DFT results

RhCl₂ adsorbate on Si-terminated RhSi(011) with the MnP structure (lattice axes b < a < c) / rev-vdW-DF2 (remark: some starts fell apart, so it may be short-lived) / shortest bond from adsorbate Rh to surface Si 2.22 Å / shortest bond from adsorbate Rh to surface Rh 2.65 Å / shortest bond from adsorbate Cl to surface Rh 2.60 Å / longest Rh-Cl bond length within the adsorbate 2.37 Å
Rh(acac)2 adsorbed on Rh(111) precovered with 15.9 Si per nm², 1.57 nm² cell, acac: acetylacetonate / rev-vdW-DF2 / shortest bond from adsorbate Rh to surface Si 2.23 Å / shortest bond from adsorbate C to surface Si 1.96 Å / shortest bond from adsorbate O to surface Si 1.69 Å / longest C-C bond length within the adsorbate 1.55 Å / longest Rh-O bond length within the adsorbate 2.22 Å / longest C-O bond length within the adsorbate 1.43 Å